First-principles data

a-InZnO (In:Zn = 1:2), O atom (neighbours Zn at 1.98 Å (which has 4 O), Zn at 2.04 Å (4 O), Zn at 2.06 Å (4 O), In at 2.17 Å (6 O)), defect-free, quenched sample 7
functional: HSE06 ΔSCF on r2SCAN geometries
remark: not checked against measurements; a learned potential made the glass
core-level O 1s binding-energy shift (relative to its element's mean in the defect-free film): 0.17 eV

amorphous In2O3, hydroxyl's O at an O vacancy holding two H (charge +2)
functional: r2SCAN ΔSCF
remark: a learned potential made the glass; without the cell's charged background, about 0.2 eV higher per unit of positive charge
core-level O 1s binding-energy shift (relative to its element's mean in the defect-free film, mean over 7 sites): 1.98 eV
core-level O 1s binding-energy shift (relative to its element's mean in the defect-free film, lowest of 7 sites): 1.49 eV
core-level O 1s binding-energy shift (relative to its element's mean in the defect-free film, highest of 7 sites): 2.65 eV

amorphous InGaZnO4 with 6.9 OH groups/nm², O atom (in C4H13N2OZr; bonded to H and Zr; accepting an H bond from O) of the adsorbed product of the step O-Zr(NMe2)3* + H2O → O-Zr(NMe2)2(OH)* + HNMe2 (earlier: Zr(NMe2)4 binds at O-H and loses NMe2 as HNMe2), coverage 0.86 per nm²
functional: HSE06 ΔSCF on r2SCAN+rVV10 geometries
remark: not checked against measurements; one small patch, and a learned potential made the glass; the surface is metastable, as it has a lower form; the product may have lower forms
core-level O 1s binding-energy shift (relative to O bonded to 2 H in gaseous H2O): -3.87 eV

baddeleyite (ZrO2), fluorine-titanium pair (F(i)–Ti(Zr)), charge -1, atom: O with 3 Zr at 2.10 to 2.20 Å and 1 Ti at 2.56 Å, 2.6 Å from the defect
functional: HSE06 ΔSCF on r2SCAN geometries
remark: such values missed their lab check
core-level O 1s binding-energy shift (relative to the same site in the perfect crystal): -0.52 eV
core-level O 1s binding-energy shift (relative to the mean over O's sites in the perfect crystal): -0.27 eV